Simulation summary

According to HSE06 ΔSCF on r2SCAN+rVV10 geometries, an F atom (bonded to Ta, and to Hf of the surface; F-Ta 2.05 Å, F-surface Hf 2.15 Å) of intact adsorbed TaF5 on am-HfO₂ with a surface OH concentration of 6.7 per nm² (0.84 nm⁻² coverage) (remark: its lab check passed, but had no case like this; one small patch, and a learned potential made the glass) has an EB(F 1s) (adsorbate-free surface E_vac = 0, calibrated to one experimental line) of 690.41 eV. At the r2SCAN ΔSCF on r2SCAN+rVV10 geometries level, an F atom (in F3S, which has no bond to the surface; bonded to S; F-S 1.53 Å) of reacted SF6 (split into F3S (with no bond to the surface) and 3 × F (on Ga)) on clean (110)-oriented GaAs surface (0.74 nm⁻² coverage) (remark: its lab check passed, but had no case like this; other products may be lower; less sure, as electrons probably drifted into a level that the hole pulls down; a charge-transfer final state, so the main line may lie higher) shows an EB(F 1s) (adsorbate-free surface E_vac = 0, calibrated to one experimental line) of 693.41 eV. According to HSE06 ΔSCF on r2SCAN+rVV10 geometries, an F atom (in F5W; bonded to W; one of 5 alike) of the adsorbed product of the step Si-H* + WF6 → Si-WF5* + HF on H:Si₀.₅Ge₀.₅(100)-(2×1) with both atoms of every dimer singly H-terminated (0.82 nm⁻² coverage) (remark: its lab check passed, but had no case like this; one random arrangement of the alloy; the product may have lower forms; less sure, as electrons probably drifted into a level that the hole pulls down) has an EB(F 1s) (adsorbate-free surface E_vac = 0, calibrated to one experimental line) of 689.71 eV. According to r2SCAN ΔSCF on r2SCAN+rVV10 geometries, an F atom (bonded to Ta; 3.1 Å above the adsorbate-free surface's top heavy atom; one of 2 alike) of intact adsorbed TaF5 on pristine iridium (111) substrate (0.98 nm⁻² coverage) (remark: its lab check passed, but had no case like this) has an EB(F 1s) (EF = 0, calibrated to one experimental line) of 684.43 eV. According to RPBE ΔSCF on r2SCAN+rVV10 geometries, an F atom (bonded to Si, and to Mo of the surface) of intact adsorbed SiF2 on pristine molybdenum (110) substrate (0.89 nm⁻² coverage) (remark: its lab check passed, but had no case like this) has an EB(F 1s) (EF = 0, calibrated to one experimental line) of 685.20 eV. According to r2SCAN ΔSCF on HSE06 geometries, an added F atom (bonded to 1 Si at 1.67 Å; 0.6 Å into the amorphous SiO2 from the interface) at a regular Si-Si bond with added F (charge -1; 0.3 Å into the amorphous SiO2 from the interface) in a stack of Si(001)–SiO₂ interface (remark: atoms' shifts narrowly missed their lab check; one small model of the interface; the passivant doesn't stay bonded at the defect) has a F 1s peak position in binding energy (zero at the Si VBM, one-point experimental calibration) of 683.78 eV. According to HSE06 ΔSCF on r2SCAN+rVV10 geometries, an F atom (bonded to Si; the higher in binding energy of 2 such) of intact adsorbed SiF4 on bare (0001) face of beta-Si₃N₄ (0.67 nm⁻² coverage) (remark: its lab check passed, but had no case like this; the surface is metastable, as it has a lower form; partly dissociated, with a bond stretched by over 18%; at best metastable, as a reacted form is lower) has an EB(F 1s) (adsorbate-free surface E_vac = 0, calibrated to one experimental line) of 693.32 eV. At the r2SCAN ΔSCF on r2SCAN+rVV10 geometries level, an F atom (in F5W; bonded to W; F-W 1.90 Å) of the adsorbed product of the step WF6 → WF5* + F* on pristine aluminum (111) substrate (0.91 nm⁻² coverage) (remark: its lab check passed, but had no case like this; the product may have lower forms) shows an EB(F 1s) (EF = 0, calibrated to one experimental line) of 683.10 eV. At the r2SCAN ΔSCF on r2SCAN+rVV10 geometries level, a surface F atom (bonded to Si of the adsorbate; 0.7 Å above the adsorbate-free surface's top heavy atom) beside reacted SiMe3Cl (split into C3H9FSi (with F from the slab, with no bond to the surface) and Cl (on Zn)) on fluorinated wurtzite ZnO(0001), with 5.6 bridging F per nm² (coverage 0.92 per nm²) (remark: its lab check passed, but had no case like this; the slab has an unscreened polarization field; the slab's own field lowers the top's lines by roughly 0.2 eV against the substrate's; other products may be lower) shows an EB(F 1s) (adsorbate-free surface E_vac = 0, calibrated to one experimental line) of 692.05 eV. At the HSE06 ΔSCF on r2SCAN+rVV10 geometries level, an F atom (in F4Mo; bonded to Mo; F-Mo 1.82 Å) of reacted MoF6 (split into F4Mo (on Ga and O) and 2 × F (on Ga)) on bare (010) face of beta-Ga₂O₃ (0.73 nm⁻² coverage) (remark: its lab check passed, but had no case like this; the surface is metastable, as it has a lower form; other products may be lower; less sure, as electrons probably drifted into a level that the hole pulls down) shows an EB(F 1s) (adsorbate-free surface E_vac = 0, calibrated to one experimental line) of 691.66 eV. At the PBEsol ΔSCF on r2SCAN+rVV10 geometries level, an F atom (bonded to Sn, and to 2 Cu of the surface) of intact adsorbed SnF4 on pristine copper (111) substrate (1.14 nm⁻² coverage) (remark: its lab check passed, but had no case like this; partly dissociated, with a bond stretched by over 18%) shows an EB(F 1s) (EF = 0, calibrated to one experimental line) of 683.64 eV. At the PBEsol ΔSCF on r2SCAN+rVV10 geometries level, an F atom (bonded to Ta of the surface; one of 2 alike) of reacted CF2 (split into C (on N and Ta) and 2 × F (on Ta)) on distorted cubic TaN(100) without adsorbates (0.65 nm⁻² coverage) (remark: its lab check passed, but had no case like this; the thin slab distorts; the surface is metastable, as it has a lower form; the slab is probably too thin, so it may be 0.4 eV off; other products may be lower) shows an EB(F 1s) (EF = 0, calibrated to one experimental line) of 684.24 eV. At the r2SCAN ΔSCF on r2SCAN+rVV10 geometries level, an F atom (bonded to Si; one of 2 alike) of intact adsorbed SiF2 on Si(100)-(2×1) slab with one OH at the same end of every dimer in a row and one H at the opposite end (0.85 nm⁻² coverage) (remark: its lab check passed, but had no case like this; the surface is metastable, as it has a lower form; at best metastable, as a reacted form is lower) shows an EB(F 1s) (adsorbate-free surface E_vac = 0, calibrated to one experimental line) of 689.84 eV. At the HSE06 ΔSCF on r2SCAN+rVV10 geometries level, an F atom (bonded to Ti of the surface; F-surface Ti 1.81 Å) of reacted NF3 (split into NO (with O from the slab, with no bond to the surface) and 3 × F (on Ti)) on clean anatase-TiO₂(101) slab (0.86 nm⁻² coverage) (remark: its lab check passed, but had no case like this; other products may be lower) shows an EB(F 1s) (adsorbate-free surface E_vac = 0, calibrated to one experimental line) of 689.53 eV. At the HSE06 ΔSCF on r2SCAN+rVV10 geometries level, an F atom (bonded to Cu of the surface; one of 2 alike) of reacted NF3 (split into NO (with O from the slab, with no bond to the surface) and 3 × F (on Cu)) on clean (111)-oriented Cu₂O surface (0.81 nm⁻² coverage) (remark: its lab check passed, but had no case like this; another termination may be more stable; the surface is metastable, as it has a lower form; includes a rearrangement of the slab; other products may be lower; less sure, as electrons probably drifted into a level that the hole pulls down) shows an EB(F 1s) (adsorbate-free surface E_vac = 0, calibrated to one experimental line) of 687.88 eV.